Q: What does HSE (33% exact exchange) defect energies in mass action give for CuI, doped with 10^18.3 cm⁻³ Li, grown at 225 °C with anion share 0.7?
A: The log10 of the holes per cm³ is 19.62.

Task: estimate the VASP (PBEsol) result for SnSe with Na impurities at 10^18.35 cm⁻³, grown at 300 °C under conditions corresponding to 0.3 on a scale from anion-poor (0) to anion-rich (1).
Answer: log10 of the holes per cm³ 18.35, acceptor level 0.00147 eV, log10 of the compensating charge per cm³ 12.3 and supersaturation -0.293 eV